Simulation summary

| compound | case | method | remark | QTAIM charge of the Al atom [e] | total ligand charge from Bader analysis [e] | outward movement of the Al atom [Å] | shortest Al-surface bond distance, d_min [Å] | remaining back-bond count of the Al atom to the surface |
|---|---|---|---|---|---|---|---|---|
| α-AlF3(01-12) with one added AlF3 unit | added Al atom (originally bonded to 5 F) carrying 1 py (py = pyridine), 1.92 nm² cell | r2SCAN+rVV10 | a state may be metastable | 2.63 | 0.09 | -0.49 | 1.83 | 5 |